Computed values

When Sr2CaSnS4 in P2/m is calculated with r2SCAN+rVV10, the conduction-band effective mass is 0.46 mₑ. When CeAc2N3 in Cmc21 is calculated with DFT (r2SCAN), the conduction-band effective mass is 0.85 mₑ. When monoclinic Na2PuSn3Se6 in C2/m, No. 12 is calculated with r2SCAN+rVV10, the conduction-band effective mass is 4.10 mₑ. When monoclinic BaCa(HPO4)2 in P2_1/c, No. 14 is calculated with DFT (r2SCAN), the conduction-band effective mass is 0.52 mₑ.